Computed values

Within r2SCAN+U, Cr1 Cu1 F6 (R-3, #148) is found to have a bulk modulus of 57 GPa.
AuNbF6 (R-3) was studied in r²SCAN, where its density equals 5.17 g/cm³ and its cohesive energy equals 4.45 eV/atom.
Te_I in tin tetraiodide (SnI4) (P2_1/c, #14) was studied in r2SCAN+rVV10, against HSE06's band edges, where its defect's deepest level, from the nearer band edge equals 1.02 eV, its defect's donor level, below the conduction-band bottom equals 1.87 eV and its dopant acceptor level above the valence-band top equals 1.63 eV.
Ag2 Au4 Sr1 (I4/mmm, #139) was studied in r²SCAN, where its net moment equals 0.00 μB per atom.